First-principles data

PET-OMat-S (machine-learned potential) predicts that IrMoNi$_2$Si$_4$ (Pm) has a Hill-averaged shear modulus G$_H$ of 63.67 GPa and an aggregate Young's modulus Y (VRH) of 170.3 GPa.